Task: estimate the r²SCAN result for GeSiC2 [R3m] (-0.5% uniaxial strain along [0001]).
Answer: lattice parameter along the a axis 3.154 Å, length of lattice vector c 16.09 Å, calculated density 4.481 g/cm^3, average nearest-neighbour interatomic distance 1.771 Å, shortest Ge–neighbor distance in the first coordination shell 1.966 Å and longest center-to-vertex distance in the Ge coordination polyhedron 1.966 Å

Q: What does DFT-LDA give for CuAgHgSnS$_{4}$ [I$\bar{4}$]?
A: The cell volume per atom is 22 A^3/atom.